Compound  Space group  Functional  Remark  Formation enthalpy [eV/atom]
FrAu3S2  P-3m1, #164  LDA+SOC  -  -0.43
Sr2ZnI6  C2/m  rVV10  -  -1.64
Al6N3PAs2  P31m, #157  PET-OMAD-S (machine-learned potential)  -  -0.59
CdMg2Cu2  I4/mmm, #139  MS1  -  0.18
YCuAl  C2/m  r2SCAN+rVV10  -  -0.45
C54 TiGe2  Fddd  PBEsol  -  -0.53
TaMoCo4  F-43m  MS-PBEl  doubtful: a missing or small moment may come from starting with too little spin, or none  -0.04
InSbSTe2  C2/m, #12  optB88-vdW  doubtful: it includes the strain energy of another functional's geometry  -0.31
YAlTe3  P21/m, #11  r2SCAN  -  -1.06
Cs3WO3F3  R3  mBEEF  -  -2.74
NaIrTe2  P-3m1  PBEsol  -  -0.47
LaY2InN  P4/mmm, #123  PET-OMAD-S (machine-learned potential)  -  -0.98